Calculated properties

Task: estimate the PBEsol result for Hf-doped rutile TiO$_{2}$ (1 Hf replacing Ti in 8 formula units) (pseudomorphic (110) layer, equibiaxial strain -2%, crystal symmetry C2/m) (remark: not checked against measurements; for one orientation of the dopants).
Answer: theoretical band gap 2.0 eV

Task: estimate the HSE06 on r2SCAN+rVV10 geometries result for perovskite SrTiO3 with 1 Zr for Ti in 4 formula units ((001) film clamped to the lattice of SrRuO3, space group P4) (remark: not checked against measurements; functionals give different space groups; for one orientation of the dopants).
Answer: theoretical band gap 3.6 eV

Q: What does r2SCAN+rVV10 give for Hf$_{0.75}$Zr$_{0.25}$O$_{2}$:La (6.25 cat%) in the monoclinic P21/c phase with compensating V_O on 1.56% of sites (zero pressure, one Hf$_{23}$Zr$_{7}$La$_{2}$O$_{63}$ SQS) (remark: not checked against measurements)?
A: The theoretical band gap (counting any defect levels) is 4.0 eV.

Q: What does HSE06 on r2SCAN+rVV10 geometries give for ZrO$_{2}$ with the monoclinic P21/c structure and dual cation substitution by Al (6.25%) and Ta (6.25%) (coherent with the (001) plane of the polar phase at -2% biaxial strain, in its own most stable orientation, one SQS supercell (Zr$_{28}$Al$_{2}$Ta$_{2}$O$_{64}$)) (remark: not checked against measurements)?
A: The theoretical band gap (counting any defect levels) is 5.1 eV.

Q: What does LDA give for perovskite SrTiO3 with 1 La for Sr and 1 Al for Ti in 4 formula units (lowest arrangement found, stress-free, space group P2) (remark: not checked against measurements)?
A: The theoretical band gap is 2.0 eV.

Q: What does HSE06 on r2SCAN+rVV10 geometries give for polar o-ZrO$_{2}$ with 3.12% of the cations replaced by Ba and 1.56% of the O sites left vacant as compensation ((001)-oriented film at -3% epitaxial strain, biaxial, one Zr$_{31}$BaO$_{63}$ special quasirandom structure, uniform switching in which polar layers become spacers and vice versa)?
A: The theoretical band gap (at the transition state) is 5.3 eV.

Task: estimate the HSE06 result for Al-doped tetragonal HfO$_{2}$ (P42/nmc, 6.25% cation substitution, 1.56% of O sites vacant for charge compensation) with dopants sequentially filling adjacent cation planes perpendicular to the b axis of the polar phase (Hf$_{30}$Al$_{2}$O$_{63}$ cell at its equilibrium lattice parameters) (remark: not checked against measurements; the tetragonal cell is distorted, and is tetragonal only on average).
Answer: theoretical band gap (counting any defect levels) 6.1 eV

Task: estimate the HSE06 on r2SCAN+rVV10 geometries result for Pca21-phase Hf$_{0.5}$Zr$_{0.5}$O$_{2}$ doped with 6.25% La and 6.25% Al (cation-site basis) and containing 3.12% compensating O vacancies (O-site basis) (zero stress, single Hf$_{14}$Zr$_{14}$La$_{2}$Al$_{2}$O$_{62}$ SQS cell, homogeneous polarization switching with polar and spacer layers interchanged) (remark: the polar phase is strongly distorted; includes an atom's hop to another site).
Answer: theoretical band gap (at the transition state) 5.3 eV